Simulation summary

Within r2SCAN+rVV10, the etch step (*Si)SiCl3 → *SiCl + SiCl2(g) (SiCl2 leaving; once the site has reacted with 2 HCl) on Si(111) terminated with one Cl per outermost Si atom (1.15 nm² cell) (remark: this method missed its lab check on desorption; includes the strain of a crowded layer) is found to have an energy of reaction with the products at infinite separation of 0.42 eV and a desorption energy of the product molecule of 0.31 eV. Ta on Ru's site at the top of the slip by 1/3[-12-10] on (10-10) in Ru in P63/mmc was studied in RPBE on r2SCAN geometries (remark: not checked against measurements; the reference site may not be converged), where its segregation energy at the site closest to the fault plane (negative = bound) equals -0.504 eV. Within LAK on r2SCAN geometries, an O atom (bonded to 1 In and 2 Ga; 3.35 Å from the defect) at an O vacancy (charge +2; the missing O was bonded to 3 Ga; nearest metals Ga at 2.5 Å, Ga at 2.7 Å, Ga at 3.3 Å, Zn at 3.3 Å and Zn at 3.4 Å) in amorphous In-Ga-Zn oxide (In:Ga:Zn = 1:2:1) (remark: such values missed their lab check; a learned potential made the glass; includes a lasting rearrangement of the glass) is found to have a ¹⁷O QCC (C_Q) of 4.21 MHz. Within HSE06 hybrid DFT, an O vacancy near the interface of amorphous Al2O3 on amorphous InGa3Zn2O8 (0.8 Å into the amorphous InGa3Zn2O8 from interface 2, at a site bonded to 1 Al + 2 Ga) (remark: one site in one model; one charge is only metastable; the glass itself may hold the carrier; a lower structure may be missing; this method missed its lab check; includes rebonding) is found to have a 1D configuration coordinate offset ΔQ, charge states +2/0 of 15.3 amu^½ Å. Within HSE06 hybrid DFT, O interstitial in amorphous In-Ga-Zn-O (In:Ga:Zn = 5:1:6) (at a site where it rests at charge 0 as a peroxide ion, with O bonded to Ga at 1.88 Å, In at 2.37 Å, and O bonded to Zn at 2.01 Å, Zn at 2.12 Å, In at 2.36 Å) (remark: a learned potential made the glass; not checked against measurements, and a related check on crystals missed; a single hole may be bound too weakly; one site in one model; includes a lasting rearrangement of the glass) is found to have an effective electron correlation energy (U) of 0.26 eV. Within transition-state theory on r2SCAN-D4//PBE0-D3(BJ), the gas-phase reaction RhCp(CO)2 + H2 → RhH(CO)2 + CpH (remark: not checked against measurements; the saddle lies below the separated products; oxidative addition wasn't searched) is found to have a log10 of the effective first-order rate constant in s⁻¹ for 100 Pa of coreactant at 200 °C of -10.7, a log10 of the effective first-order rate constant in s⁻¹ for 100 Pa of coreactant at 300 °C of -8.2 and a log10 of the effective first-order rate constant in s⁻¹ for 100 Pa of coreactant at 400 °C of -6.4. An O atom (bonded to 3 In; 3.15 Å from the defect) at interstitial H (charge +1; as a hydroxyl; nearest metals Zn at 2.2 Å, Ga at 2.4 Å, In at 2.5 Å, In at 2.8 Å and In at 2.9 Å) in amorphous oxide with a metal composition of In:Ga:Zn = 5:1:3 was studied in LAK on r2SCAN geometries (remark: such values missed their lab check; a learned potential made the glass), where its ¹⁷O QCC (C_Q) equals 4.74 MHz. Within HSE06 hybrid DFT, O-vacancy defect near the interface between Al2O3 and Al0.25Ga0.75N(0001) (1.1 Å into the amorphous Al2O3 from interface 2, the N face, (000-1), of Al0.25Ga0.75N against Al2O3, at a site bonded to 3 Al, Fermi level at the VBM of Al0.25Ga0.75N, against O2 molecules) (remark: one site in one model; the defect moves or rebonds away from this site; not converged with the cell's size; not checked against measurements) is found to have a formation energy, charge state -2 of 14.18 eV. Within ωB97M-V//r2SCAN+rVV10, the reaction OH* + CF3COOH → O2CCF3* + H2O (surface group's replacement) on hydroxylated ZnO (wurtzite) (0001), 5.6 bridging OH/nm^2 (1.08 nm² cell) (remark: not checked against measurements; no saddle was found; the polar slab has an unscreened field; the product isn't quite the equation's) is found to have a ΔE‡_overall, largest rise from any state to a subsequent one, desorption step included of 0.94 eV. the gas-phase dissociative electron attachment e⁻ + GaH2(OSiMe3) → GaH(OSiMe3) + H⁻ was studied in PBE0-D3(BJ)//ωB97X-D3(BJ) (remark: not checked against measurements), where its thermochemical onset at 0 K equals 2.60 eV. the krypton–bismuth neutral-atom pair in isolation (lowest electronic state found, classical scattering by the repulsive part of the potential, by centre-of-mass energy) was studied in scalar-relativistic CCSD(T) (remark: not checked against measurements), where its σ_m at 100 eV equals 5.80 Å², its σ_m at 300 eV equals 3.60 Å², its σ_m at 1000 eV equals 2.02 Å² and its σ_m at 3000 eV equals 1.10 Å². Within r2SCAN + transition-state theory with a kT/h prefactor, near-interface regular Al–O bond, a-Al2O3 on a-SiO2 (0.6 Å into the amorphous Al2O3 from interface 1, total charge 0, reaction: Al-O + H2O → Al-OH + H-O) (remark: one path at one site in one model; the bonds that change differ from those named; an end point may not be fully relaxed; more than one step, with one saddle converged; not checked against measurements) is found to have a lg(k_f/s⁻¹), ZPE-corrected, at 125 °C of -1.1 and a lg(k_f/s⁻¹), ZPE-corrected, at 400 °C of 4.8.